Computed values

| formula | space group | case | theory | lowest optical phonon frequency at Γ (imaginary shown as negative) [cm-1] |
|---|---|---|---|---|
| Pd3Cu2Ge | Cmmm | -1% [010] uniaxial strain | r2SCAN | 87.33 |